Calculated properties

When AgGa3P2Se2 (P-4m2) is calculated with ωB97X, the computed bandgap energy is 6.08 eV. We ran LDA+SOC on CsAg₂BrCl₂ (Cmcm) and found that its computed bandgap energy is 1.91 eV. When SrAu₂Sn₂ (P4/nmm) is calculated with GGA-PBEsol, the computed bandgap energy is 0.00 eV. We ran HISS on WCo4Pt (F-43m) and found that its computed bandgap energy is 0.00 eV. When ordered Cd₀.₇₅Mg₀.₂₅Se (R3m) is calculated with HSE, the computed bandgap energy is 1.83 eV. When ordered Mg₂Zn₀.₅Hg₀.₅As₂ (P3m1) ((1+1) SL) is calculated with HSEsol, the computed bandgap energy is 0.57 eV. We ran HISS on an ultrathin sheet of nickel dioxide (bilayer, one layer rotated by 180°, O directly above O) and found that its computed bandgap energy is 3.61 eV. We ran r²SCAN on CuAgP2N4 (P2221) (2 + 2 superlattice) and found that its computed bandgap energy is 1.99 eV. When MgYCuAs₂ (P3m1) is calculated with mBJ, the computed bandgap energy is 0.56 eV. We ran HSE on BaPt2CuAgAu (Pma2) (2 + 2 superlattice) and found that its computed bandgap energy is 0.00 eV. When BaAgSb (P6₃/mmc) is calculated with HSE, the computed bandgap energy is 0.55 eV. When NiPtO₄ (P3̄m1) ((3+3) SL) is calculated with EV93, the computed bandgap energy is 0.36 eV. We ran GGA-PBEsol on Au₃PdIn (P3m1) and found that its computed bandgap energy is 0.00 eV. When Mg₂TaPt₃ (P4/mmm) is calculated with HSE, the computed bandgap energy is 0.00 eV. When ScCo3B2 (P6/mmm) is calculated with PBEsol+DMFT, the computed bandgap energy is 0.00 eV. We ran optB88-vdW on CrB-type YGe and found that its computed bandgap energy is 0.00 eV. Experimentally, it has a band gap of 0 eV (metallic, no gap).